Simulation summary

* CdPdCa(001) surface (Pnma), 8.4 Å thick layer: PET-OMat-S (machine-learned potential) E_surf 0.77 J/m2
* RuSbAs(010) surface (P2₁/c), 16.1 Å thick layer: DFT-r2SCAN E_surf 1.27 J/m2
* BiAgSF₂(110) surface (Cmcm), 11.0 Å thick layer: DFT-HSE06 (remark: doubtful: the cells may differ in a second way, such as a distortion that only some of them made, so their differences needn't come from the stated change) E_surf 0.13 J/m2
* Mg₂SeTe(101̄0) surface (R3̄m), 10.4 Å thick layer: DFT (LDA) (remark: doubtful: it includes the strain energy of another functional's geometry) E_surf 0.93 J/m2
* Fr₅Br₂I₃(110) surface (C2/m), 10.1 Å thick layer: PET-MAD-S 1.6+D3(BJ) (machine-learned potential) E_surf 0.21 J/m2
* CuNi₅(112̄0) surface (P6̄m2), 7.4 Å thick layer: DFT-r2SCAN E_surf 2.31 J/m2
* Al₂Pt₃(0001) surface (P6₃/mmc), 13.0 Å thick layer: DFT-r2SCAN E_surf 1.16 J/m2
* Co₄ZrGe₆(001) surface (I4̄2m), 12.8 Å thick layer: DFT-r2SCAN E_surf 1.26 J/m2
* Ag₃Au₄Pd(100) surface (I4/mmm), 4.0 Å thick layer: r²SCAN+SOC (remark: doubtful: it includes the strain energy of another functional's geometry) E_surf 1.19 J/m2
* MoTaN(101) surface (P4/nmm), 5.7 Å thick layer: r²SCAN+SOC (remark: doubtful: it includes the strain energy of another functional's geometry) E_surf 3.46 J/m2
* Co3Ag (P-6m2), (11-20) surface, 5.2 Å film: DFT-PBEsol E_surf 1.99 J/m2
* InSc₃Mg(001) surface (Cmcm), 7.0 Å thick layer: vdW-DF-cx (remark: doubtful: it includes the strain energy of another functional's geometry) E_surf 1.39 J/m2